Computed values

Within r²SCAN+rVV10, the reaction Mo(MeCp)(CO)2(NO) → MoC8H7NO3* (in which the surface's Si-Si bond parts; Mo(MeCp)(CO)2(NO) = dicarbonyl(methylcyclopentadienyl)(nitrosyl)molybdenum) on H-terminated Si(100)-(2×1), one H per surface dimer atom (1.18 nm² supercell) is found to have a N-Si distance at the transition state (a bond that the reaction forms, shorter of two) of 2.05 Å, a N-Si distance at the transition state (a bond that the reaction forms, longer of two) of 2.76 Å, a Si-Si separation in the transition state, bond broken in the reaction of 2.61 Å and a lower bound on ν_imag of the transition state of 151 cm^-1. CuF(ads) on Cu(111) was studied in rev-vdW-DF2 (remark: this method missed its lab check), where its adsorption energy ΔE_ads (exothermic negative) equals -2.40 eV and its formation energy referenced to solid Cu and gas-phase HF and H2 equals 0.60 eV. SiH4 on OCH3-functionalized α-cristobalite SiO2(101) (4.9 OCH3 per nm²) (coverage 0.61 × 10¹⁴ cm⁻², molecular state) was studied in RPA+rSE@PBEsol//r²SCAN+rVV10 (remark: not checked against measurements), where its adsorbate binding energy E_b (more negative = stronger binding) equals -0.25 eV. Within DLPNO-CCSD(T)/CBS//B3LYP-D4 plus ωB97M-V/SMD solvation, the silicon nitride wet-etch step in which H2O cleaves the Si-N bond of the model cluster Si(NHSiH3)2(NH2)-NH2 in aqueous solution (neat H₂O, 3 added explicit H₂O, associative route other than the lowest-lying one located) (remark: this method missed its lab check; ωB97M-V's Si-N barriers are far below those from measured etch rates) is found to have an activation free energy at 25 °C (largest rise from the reactants or any earlier minimum) of 92.1 kJ mol⁻¹.